crystal & space group & case & method & remark & result \\
\hline
Rh-In-Sn compound Rh₂In₂Sn & P4/mbm, no. 127 & (100) facet, 7.1 Å film & r²SCAN & - & DOS within ~0.2 eV of E_F 0.623 states/eV per atom \\
Sr-Pd-Al compound SrPd₂Al & P6₃/mmc, no. 194 & (101̄0) facet, 11.3 Å film & r²SCAN & - & DOS within ~0.2 eV of E_F 0.546 states/eV per atom \\
manganese copper germanide (Mn₃Cu₄Ge₂) & P6̄2m, no. 189 & (101̄0) facet, 6.0 Å film & HISS & - & DOS within ~0.2 eV of E_F 0.328 states/eV per atom; near-E_F spin polarization -25.51 %; maximum local spin moment 4.406 Bohr magnetons \\
Ru2Ni2Cu3 & R3m & (11-20) surface, 6.4 Å film & r²SCAN & - & DOS within ~0.2 eV of E_F 0.838 states/eV per atom; near-E_F spin polarization -13.03 %; maximum local spin moment 1.008 Bohr magnetons \\
Hf-V-Ga compound HfVGa & P4/nmm, no. 129 & (100) facet, 7.4 Å film & r²SCAN & - & DOS within ~0.2 eV of E_F 1.042 states/eV per atom \\
calcium platinum germanide (CaPt₄Ge₂) & P4₂/mnm, no. 136 & (001) facet, 9.8 Å film & r2SCAN+SOC & doubtful & DOS within ~0.2 eV of E_F 0.410 states/eV per atom \\
Co3B & Pnma & (100) surface, 5.1 Å film & r2SCAN+rVV10 & - & DOS within ~0.2 eV of E_F 0.670 states/eV per atom; near-E_F spin polarization -40.97 %; maximum local spin moment 1.904 Bohr magnetons \\
Au-Ag-Zn compound Au₃Ag₂Zn₂ & C2/m, no. 12 & (001) facet, 18.9 Å film & optB88-vdW & - & DOS within ~0.2 eV of E_F 0.296 states/eV per atom \\